Simulation summary

Compound & System & Method & Remark & Result \\
\hline
amorphous-phase GeS$_2$ & one triplet O2 molecule, lowest-energy interstitial site of one cell, centre 3.1 Å from the nearest pristine host atom, shortest contact with the host O···S 3.09 Å & r2SCAN+rVV10 & not checked against measurements; a learned potential made the glass; the search can miss sites where the gas takes an electron or reacts & solution energy (from the free gas, negative if bound) -0.18 eV; zero-point correction to the solution energy 0.02 eV \\
(CH$_3$)$_3$CNH$_2$(ads) on I-precovered Mo(110) with an I areal density of 5.3 × 10^14 cm⁻² & slab area 1.12 × 10⁻¹⁴ cm² per cell & r2SCAN+rVV10//rev-vdW-DF2 & the same calculation in rev-vdW-DF2 missed its lab check on clean surfaces & adsorption energy (negative if bound) -0.89 eV; change in adsorption energy from the clean surface (positive if weaker) 0.59 eV \\
fcc Cu Σ7 (111) twist boundary with Ru & GB solute coverage = 0.86 atoms nm⁻² & RPBE & the same calculation in r2SCAN missed its lab check; the solute's site lies off the boundary plane & segregation energy from its most stable site in bulk Cu (negative if bound) (most stable site) 0.04 eV \\
α-alumina & La–Y complex (La$_{Al}$–Y$_{Al}$), charge +2, spin 1, about C1 symmetry, nucleus: O with 2 Al at 1.88 to 1.95 Å, 1 O at 2.14 Å, 1 La at 2.22 Å and 1 Y at 2.26 Å, 6.04 Å from the atom with the most spin & r2SCAN on HSE06 geometries & - & quadrupole coupling eQVzz/h of ¹⁷O -5.69 MHz; net spin on the atom (in its Voronoi cell) 0.379 electrons \\
rock-salt ZnO doped with 25 at.% Mn (cation basis) & fully relaxed, single Zn$_{36}$Mn$_{12}$O$_{48}$ SQS & r2SCAN+rVV10 & - & effective coordination number of Zn 6.0; mean bond length of Zn 2.136 Å; effective coordination number of Mn 6.0; mean bond length of Mn 2.181 Å; effective coordination number of O 6.0; mean bond length of O 2.147 Å \\
thermal Ir ALD on Ir(111) with [Ir(hfac)(CO)$_2$] as precursor and O$_2$ as co-reactant & doses: 10 Pa for 2 s then 100 Pa for 10 s, with 5 s purges, hfac: hexafluoroacetylacetonate & a mean-field microkinetic model on rev-vdW-DF2 (worse than guessing on published processes) & this model missed its lab check; the model has no sink for the precursor's carbon, so any that stays limits growth; no growth of Ir, with solid C favoured; that may be false, as this functional puts deposition too far uphill & net Ir growth per cycle (100 °C) 0.00 atoms/nm² \\
aqueous cleavage of the Si-C bond of SiF3-CH2SiH3 (a cluster model of SiC or SiCO) by water (helped by ethylenediamine) & 3 additional explicit H₂O, etchant at 1 mol L⁻¹, associative reaction path & LC-ωPBE-D3(BJ)/SMD//B3LYP-D4 & this method missed its lab check & Gibbs energy of the product complex relative to the separated reactants (25 °C) -119.6 kJ/mol \\
Ir at the Mo(001)/TiN(001) coincidence interface & one solute per 0.79 nm² of interface, lattice-matched at 8:9 surface cells with a 45° twist, mismatch strain of -0.7% and -0.7% taken up by TiN & DFT (r2SCAN) & not checked against measurements; an idealized interface, with no sites tried inside the TiN & segregation energy from a substitutional site in bulk Mo (negative if bound) (most stable site) -2.59 eV \\